DFT results

near-interface Si dangling-bond defect backed by one Si and two O in SiO2 on Si(110), 1.4 Å into the amorphous SiO2 from interface 1, total charge 0, reaction: among the atoms of Si• + H2S, a step that breaks S-H and forms Si-H | r2SCAN (remark: one path at one site in one model; a more direct path may be much lower; the products have a lower arrangement; not checked against measurements) | E_a,rev: 0.36 eV
β-Si3N4(0001) surface with 6.0 NH2/nm² and 6.0 NH/nm², reaction N-H* + Cu(acac)2 → N-Cu(acac)* + Hacac (first ligand exchange), surface cell area 1.50 nm² | RPBE//r2SCAN+rVV10 (remark: r2SCAN+rVV10 missed its lab check on barriers; a higher saddle may lie on the way; the saddle covers only a later part of the step; the saddle covers only part of the step) | reverse activation energy from the adsorbed products: 0.06 eV
Ta(110) with its terrace covered by 0.8 Cl per nm², etch step *TaCl2 + *Cl → TaCl3(g) (the Ta is an adatom, and takes Cl from the terrace), surface unit cell of 1.23 nm² | rev-vdW-DF2//r2SCAN+rVV10 (remark: not checked against measurements; a higher saddle may lie on the way; a structure isn't fully relaxed; its electronic state is in doubt; the saddle may be that of another motion) | reverse activation energy from the adsorbed products: 0.15 eV
hydroxylated bixbyite In2O3(111), with 3.4 bridging OH per nm², reaction OH* + EtSH → SEt* + H2O (surface group's replacement), 1.78 nm² cell | HSE06-D3(BJ)//r2SCAN+rVV10 (remark: not checked against measurements; a barrierless path may exist; a higher saddle may lie on the way; the saddle covers only a later part of the step; the saddle covers only part of the step) | reverse activation energy from the adsorbed products: 0.49 eV
α-cristobalite SiO2(101) with 4.9 single silanols per nm², reaction O-Mg(C5H5)* + N2H4 → O-Mg(NHNH2)* + CpH (co-reactant's ligand exchange; following O-H* + MgCp2 → O-Mg(C5H5)* + CpH; the grafted Mg is bonded to one O and one OH of the surface), 1.63 nm² cell | HSE06-D3(BJ)//r2SCAN+rVV10 (remark: r2SCAN+rVV10 missed its lab check on barriers; a lower path may exist; other bonds change too) | reverse activation energy relative to the adsorbed products: 0.57 eV | maximum rise in energy from any state to a later one on the full reaction and desorption profile: 1.33 eV
•Ga≡As3 defect near the Al2O3/In0.5Ga0.5As(110) interface, 1.2 Å into the In0.5Ga0.5As from interface 1, the upper (110) face of In0.5Ga0.5As against Al2O3, total charge +1, reaction: Ga-H + H in a bond of the channel → bare Ga + H2 | HISS (remark: one path at one site in one model; the bonds that change differ from those named; not checked against measurements) | E_a,rev: 1.36 eV
regular Si-O bond near the HfO2/Si(001) interface, 0.1 Å into the Si from interface 2, the lower (001) face of Si against HfO2, total charge 0, reaction: Si-O + H2 → Si-H + H-O | HSE06 (remark: one path at one site in one model; the products have a lower arrangement; not checked against measurements) | E_a,rev: 0.75 eV | energy of reaction (final minus initial state): 1.60 eV
NH2/OH/NH-terminated a-Si2N2O (1.7, 3.4 and 3.4 groups/nm², respectively), etch step (*NH)(*O)Si(OH)2 + H2O(g) + H2O(g) → (*NH)Si(OH)3 + *OH + H2O(g) (H2O breaking the Si-O back bond, with a second H2O as the proton's relay; once the site has reacted with 1 H2O), at the silicon atom originally bound to oxygen at 1.62, 1.63 and 1.66 Å and to nitrogen at 1.71 Å, with the 1.66 Å bond being cleaved, 1.18 nm² slab model | HSE06-D3(BJ)//r2SCAN+rVV10 (remark: r2SCAN+rVV10 missed its lab check on barriers; a higher saddle may lie on the way; its edge-sharing tetrahedra may be unusually reactive; one patch of a glass that a learned potential made; one site of one small amorphous model; the saddle covers only a later part of the step; the saddle covers only part of the step; the surface is metastable, as it has a lower form) | reverse activation energy relative to the adsorbed products: 1.14 eV
C3≡Si• dangling bond near the Al2O3/4H-SiC(0001) interface, 0.8 Å into the 4H-SiC from interface 1, the Si face, (0001), of 4H-SiC against Al2O3, total charge 0, reaction: Si• + NH3 → Si-NH2 + H | HSE06 (remark: one path at one site in one model; an end point may not be fully relaxed; the climb out of an intermediate well exceeds this barrier; more than one step, with one saddle converged; not checked against measurements) | E_a,rev: 1.16 eV
nitrogen vacancy near the Al2O3/Al0.25Ga0.75N(0001) interface, 0.9 Å into the Al0.25Ga0.75N from interface 2, the N face, (000-1), of Al0.25Ga0.75N against Al2O3, total charge +2, reaction: H in the N vacancy → the vacancy + H on a nearby anion | HISS (remark: one path at one site in one model; the products have a lower arrangement; not checked against measurements) | E_a,rev: 0.43 eV | energy of reaction (final minus initial state): 1.70 eV
threefold-coordinated Ge atom with one dangling bond and three O neighbours, near the interface between GeO2 and Ge(001), 3.7 Å into the amorphous GeO2 from interface 2, total charge 0, reaction: Ge• + H2O → Ge-OH + H | r2SCAN+rVV10 (remark: one path at one site in one model; the released atom ends up bonded, not free; not checked against measurements) | E_a,rev: 1.56 eV
bare GaN(0001)-2×2 surface with Ga adatoms, reaction Al(CH3)3(g) → Al(CH3)2* + CH3* (dissociative adsorption; Al(CH3)2 goes to the Ga rest atom and CH3 to the Ga adatom) at an adatom and the nearest rest atom (bare Ga and bare Ga), surface cell area 1.05 nm² | HSE06-D3(BJ)//r2SCAN+rVV10 (remark: r2SCAN+rVV10 missed its lab check on barriers; a higher saddle may lie on the way; the saddle covers only a later part of the step; the saddle covers only part of the step) | E_a,rev: 0.34 eV
otherwise hydrogen-covered InN(0001) surface, reaction AlCl3(g) + NH2* → NH(AlCl2)* + HCl(g) (exchange with a surface group; the two bonds swap partners) at a surface In atom, 3/4 ML H, with an H-terminated In neighbour, 1.30 nm² supercell | r2SCAN+rVV10 (remark: not checked against measurements; a higher saddle may lie on the way; other bonds change too; the saddle covers only a later part of the step; the saddle covers only part of the step; the saddle may be that of another motion; the surface rearranged as it relaxed) | reverse activation barrier with an intermediate as starting state: 0.68 eV
interfacial Si dangling bond (C₃ back-bonds) at nitrided SiO2 on polar 4H-SiC, 0.7 Å into the 4H-SiC from interface 1, the Si face, (0001), of 4H-SiC against nitrided SiO2, total charge +1, reaction: Si-H → bare Si + H on a nearby anion | r2SCAN (remark: one path at one site in one model; the same calculation in HSE06 missed its lab check) | E_a,rev: 0.82 eV
RuAl(110) with 1.0 Br per nm² on its terrace, etch step *RuBr + *Br → RuBr2(g) (the Ru is an adatom, and takes Br from the terrace), 1.00 nm² cell | r2SCAN+rVV10 (remark: not checked against measurements; a higher saddle may lie on the way; its electronic state is in doubt; r2SCAN+rVV10's magnetism here may be an artefact) | reverse activation energy from the adsorbed products: 0.35 eV